clean Rh(111), surface Rh atom (bonded to 9 Rh, and to N of the adsorbate; 0.3 Å above the adsorbate-free surface's top heavy atom; one of 2 alike) beside intact adsorbed Ta(NMe2)5, surface coverage 1.01 nm⁻²; r2SCAN on r2SCAN+rVV10 geometries (remark: at best metastable, as a reacted form is lower); ground-state Bader charge of Rh: 0.10 e; atoms-in-molecules (AIM) charge on Rh with the core vacancy present and its charge counted: -0.01 e; difference between the highest and lowest initial-state Rh 3d5/2 shifts of like atoms: 0.12 eV